According to r²SCAN+rVV10, Cu2MnSnTe3S (space group No. 8) has an enthalpy of formation of -0.32 eV/atom.
According to r²SCAN, Ca2AuGa3 (space group Cm) has an enthalpy of formation of -0.68 eV/atom.
According to r²SCAN, Ba2MgAg4Ga3 (space group No. 115) has an enthalpy of formation of -0.28 eV/atom.
According to r²SCAN+rVV10, PrNdCl6 (space group No. 174) has an enthalpy of formation of -2.76 eV/atom.
According to r²SCAN+rVV10, RbCmS2 (space group No. 194) has an enthalpy of formation of -2.06 eV/atom.
According to r²SCAN, HfZr2Zn6 (space group P6/mmm) has an enthalpy of formation of -0.33 eV/atom.
According to r²SCAN, Cu2SBr2 (space group C2/m) has an enthalpy of formation of -0.33 eV/atom.
According to r²SCAN, pyrochlore Dy2Ru2O7 has an enthalpy of formation of -2.48 eV/atom.
At the r²SCAN level, Pd4Ga3 (space group No. 148) shows an enthalpy of formation of -0.61 eV/atom.
According to r²SCAN, Ca3Ir2In3 (space group No. 62) has an enthalpy of formation of -0.54 eV/atom.
At the r²SCAN level, Mn3Pt4Al (space group I4/mmm) shows an enthalpy of formation of -0.83 eV/atom.
At the r²SCAN level, PtGaSb (space group No. 216) shows an enthalpy of formation of -0.44 eV/atom.
At the r²SCAN level, FeRh4AgGa2 (space group No. 123) shows an enthalpy of formation of -0.39 eV/atom.
At the r²SCAN level, Sc2HfSi2 (space group No. 127) shows an enthalpy of formation of -0.73 eV/atom.
At the r²SCAN level, BaCaGa4O8 (space group No. 44) shows an enthalpy of formation of -2.47 eV/atom.
At the r²SCAN level, CaY2In3 (space group No. 123) shows an enthalpy of formation of -0.59 eV/atom.
At the r²SCAN+U level, UMoO5 (space group No. 15) shows an enthalpy of formation of -2.66 eV/atom.
According to r²SCAN, NbMoGe (space group No. 62) has an enthalpy of formation of -0.32 eV/atom.
At the r²SCAN level, Nb12RhSn3 (space group No. 47) shows an enthalpy of formation of -0.24 eV/atom.
According to r²SCAN, V6CoAl (space group Pm-3) has an enthalpy of formation of -0.16 eV/atom.
According to r²SCAN+rVV10, C11H12O6 (space group P-1) has an enthalpy of formation of -0.45 eV/atom.
According to r²SCAN, MgScCrS4 (space group No. 74) has an enthalpy of formation of -1.63 eV/atom.
According to r²SCAN+rVV10, Ba6Bi2AsP (space group No. 14) has an enthalpy of formation of -1.24 eV/atom.
According to r²SCAN, Na3ScSi2O7 (space group Pnma) has an enthalpy of formation of -2.88 eV/atom.